At the PET-MAD-S 1.6 (machine-learned potential) level, V_Ba[0] in Ba2Mg (No. 140) (24-atom cell, Ba-rich) shows an E_form of 1.1 eV.
At the MACE-MPA-0+D3(BJ) (machine-learned potential) level, V_O[0] in B1 magnesium monoxide (32-atom cell, O-rich) shows an E_form of 7.9 eV.